DFT results

According to DFT (r2SCAN), Ru2IrZnSi2 [P-3m1] has a total magnetic moment per atom of 0.00 Bohr magnetons per atom.
At the DFT (r2SCAN) level, Ge2NbN4 [P63/mmc] (remark: the magnetic order is undecided) shows a total magnetic moment per atom of 0.13 Bohr magnetons per atom.
At the DFT (PBEsol) level, Nb4TiO5 [R-3m] shows a total magnetic moment per atom of 0.00 Bohr magnetons per atom.
According to hybrid DFT (HSE06), La2BaTe4 [Fd-3m] has a total magnetic moment per atom of 0.00 Bohr magnetons per atom.
According to r2SCAN+rVV10, NH4In4Br5 [P-4] has a total magnetic moment per atom of 0.00 Bohr magnetons per atom.
At the hybrid DFT (HSE06) level, Cs2Pb2O3 [I213] shows a total magnetic moment per atom of 0.00 Bohr magnetons per atom.
According to DFT (r2SCAN), Be2ZnTe3 [Cc] has a total magnetic moment per atom of 0.00 Bohr magnetons per atom.
At the DFT (r2SCAN) level, Sc6Fe16Ga7As [Fm-3m] shows a total magnetic moment per atom of 1.38 Bohr magnetons per atom.
According to DFT (r2SCAN), Al2Cr3V3 [Ia-3d] (remark: the magnetic order is undecided) has a total magnetic moment per atom of 0.23 Bohr magnetons per atom.
According to r2SCAN+D4, As2Te2Se [P21/c] has a total magnetic moment per atom of 0.00 Bohr magnetons per atom.
At the hybrid DFT (HSE06) level, pyrochlore Ti2Lu2O7 [Fd-3m] shows a total magnetic moment per atom of 0.00 Bohr magnetons per atom.
According to DFT (r2SCAN), rhombohedral MoLu6O12 [R-3] has a total magnetic moment per atom of 0.00 Bohr magnetons per atom.
According to DFT (r2SCAN), CaGa2AlON3 [P63mc] has a total magnetic moment per atom of 0.00 Bohr magnetons per atom.
According to r2SCANh, Ga5Si2As5 [P-421c] has a total magnetic moment per atom of 0.00 Bohr magnetons per atom.
According to DFT (r2SCAN), Al4MgCaC4 [P-3m1] has a total magnetic moment per atom of 0.00 Bohr magnetons per atom.
According to DFT (r2SCAN), Th3SnO8 [P2/c] has a total magnetic moment per atom of 0.00 Bohr magnetons per atom.
According to r2SCAN+rVV10, Pb5Po2Te2 [P4/nmm] has a total magnetic moment per atom of 0.00 Bohr magnetons per atom.
At the DFT (r2SCAN) level, MgSi10N14 [P21/m] shows a total magnetic moment per atom of 0.00 Bohr magnetons per atom.
According to HSEsol, KN3H [P1] has a total magnetic moment per atom of 0.00 Bohr magnetons per atom.
According to DFT (r2SCAN), Al4Ga4Fe17V7 [P4/mmm] (remark: the magnetic order is undecided) has a total magnetic moment per atom of 0.34 Bohr magnetons per atom.
According to DFT (r2SCAN), Li2BC9 [Amm2] has a total magnetic moment per atom of 0.00 Bohr magnetons per atom.
At the r2SCAN+rVV10 level, AlSb [Cm] shows a total magnetic moment per atom of 0.00 Bohr magnetons per atom.
At the DFT (r2SCAN) level, GdAlNb2O6 [Ima2] shows a total magnetic moment per atom of 0.00 Bohr magnetons per atom.
At the r2SCANh level, GaSiCN [R3m] shows a total magnetic moment per atom of 0.00 Bohr magnetons per atom.
At the r2SCAN+D4 level, Sc2Hg9Ge4F24 [P-3] shows a total magnetic moment per atom of 0.00 Bohr magnetons per atom.
At the DFT (r2SCAN) level, Zn3CdMg2Sr3Sb6 [P3m1] shows a total magnetic moment per atom of 0.00 Bohr magnetons per atom.
At the DFT (r2SCAN) level, GaK3Cs4As2 [C2/m] shows a total magnetic moment per atom of 0.00 Bohr magnetons per atom.
At the DFT (PBEsol) level, α-PbO2-type GeO2 [Pbcn] shows a total magnetic moment per atom of 0.00 Bohr magnetons per atom.
According to DFT (r2SCAN), CoMn3B4 [Cmc21] has a total magnetic moment per atom of 0.91 Bohr magnetons per atom.
At the hybrid DFT (HSE06) level, Bi3ZnGe3As5O24 [P3] shows a total magnetic moment per atom of 0.00 Bohr magnetons per atom.
At the DFT (r2SCAN) level, AlMg2SbN4 [I-4] shows a total magnetic moment per atom of 0.00 Bohr magnetons per atom.
According to DFT (r2SCAN), Ga3In2La3O12 [Ia-3d] has a total magnetic moment per atom of 0.00 Bohr magnetons per atom.